First-principles data

transition-state theory on HSE06-D3(BJ)//r2SCAN+rVV10 predicts that the etch step (*Si)SiF3 + HCl(g) → *SiH + SiClF3(g) (HCl breaking the last Si-Si back bond; once the site has reacted with 2 F2) on (100) silicon with a 2×1 dimer reconstruction and every dimer atom singly F-terminated (simulation box with 1.18 nm² in-plane area) (remark: r2SCAN+rVV10 missed its lab check on barriers) has a common logarithm of the rate in s⁻¹ per empty site for crossing the barrier from the gas at 1 Torr and 25 °C of -25.5, a common logarithm of the rate in s⁻¹ per empty site for crossing the barrier from the gas at 1 Torr and 250 °C of -13.4, a common logarithm of the rate in s⁻¹ per empty site for crossing the barrier from the gas at 1 Torr and 600 °C of -6.8 and a log₁₀[k(25 °C)/s⁻¹] for reaction from the adsorbed complex of -18.6.